crystal; space group; system; functional; remark; ¹⁷⁷Hf principal hyperfine coupling constant (smallest in magnitude) [MHz]; ¹⁷⁷Hf HFC principal value A_ii (second largest in magnitude) [MHz]; ¹⁷⁷Hf A-tensor eigenvalue of largest magnitude [MHz]
o-hafnia; No. 29; C_O-Sc_Hf associate, charge 0, spin 1/2, on the O site with 3 Hf at a mean 2.10 Å, about C1 symmetry, nucleus: Hf with 7 O at 2.03 to 2.25 Å, 4.64 Å from the atom with the most spin; DFT-HSE06; "this charge is never the stable one; the electron may be partly the host's own; the isotropic part lacks core polarization"; 9.88; 10.1; 11.7
ordered Hf0.5Zr0.5O2; No. 7; F_O-La_Zr associate, polar orthorhombic phase, Hf and Zr in alternate (001) planes, charge -1, spin 1/2, on the O site with 1 Hf and 2 Zr at a mean 2.11 Å, about C1 symmetry, nucleus: Hf with 7 O at 2.06 to 2.23 Å, 3.38 Å from the atom with the most spin; DFT-HSE06; "hardly checked against measurements for such a metal; this charge is never the stable one; the isotropic part lacks core polarization"; 23.6; 25.9; 26.3
α-aluminum oxide; -; Cl_O-Hf_Al associate, charge +1, spin 1/2, about C1 symmetry, nucleus: Hf with 5 O at 2.00 to 2.22 Å and 1 Cl at 2.37 Å, part of the defect and with the most spin; DFT-HSE06; "hardly checked against measurements for such a metal; the orbital term is left out, and may be large; the isotropic part lacks core polarization"; -42.8; -52.1; -102
wurtzite aluminum nitride; -; Ga_Al-Hf_Al associate, charge 0, spin 1/2, about C1 symmetry, nucleus: Hf with 5 N at 2.02 to 2.94 Å, part of the defect and with the most spin; DFT-HSE06; "hardly checked against measurements for such a metal; the orbital term is left out, and may be large; the isotropic part lacks core polarization"; 101; 103; 178